r²SCAN gives AgRuY2 in P4/mmm a lightness in the CIE L*a*b* color space of 77, a CIELAB a* of 0.00, a CIELAB yellow-blue coordinate b* of 6 and a C*ab of 6.
r²SCAN+rVV10 predicts that Cl6Hg2KLi in R-3 has a hull distance of 41 meV/atom, a cohesive energy per atom of 2.56 eV/atom, a D_calc of 3.94 g/cm³ and a spin-orbit-corrected formation energy per atom of -1.359 eV/atom.
r²SCAN gives Ba2TbReO6 in Fm-3m a real part of the dielectric function at 633 nm of 2.7 and an imaginary part of the relative permittivity at 633 nm of 0.06.
r²SCAN gives Ag2CaGa6 in Immm an interband imaginary permittivity ε″ at 0.5 eV of 50, an interband imaginary permittivity ε″ at 0.75 eV of 38, an interband imaginary permittivity ε″ at 1 eV of 30, an interband imaginary permittivity ε″ at 1.25 eV of 23, an interband imaginary permittivity ε″ at 1.5 eV of 29 and an interband imaginary permittivity ε″ at 2 eV of 30.